With PBEsol, we obtain for HfZrMo4 [F-43m] (at 15 GPa) (remark: without LO-TO splitting) a highest zone-center phonon of 383 cm⁻¹.
Calculations on GeSiO4 [Cmmm] (+2% biaxial strain in the (001) plane, other dimensions held) with rigid-ion Morse (force field) (remark: without LO-TO splitting) yield a highest zone-center phonon of 956 cm⁻¹.